DFT results

Task: estimate the HSE06 result for Hf-site In near the a-HfO2/a-InGa3Zn2O8 interface (z = 1.4 Å into a-HfO2 (z = 0 at interface 2), bonding neighbors: 6 O) (remark: one site in one model; a metastable level; the glass itself may hold the carrier; this method missed its lab check; includes rebonding).
Answer: E − E_V of amorphous InGa3Zn2O8 for the vertical 0 → -1 transition 2.62 eV, lattice relaxation energy following the vertical 0 → -1 transition 1.65 eV and configuration coordinate displacement ΔQ for the 0/-1 transition 5.3 amu^½ Å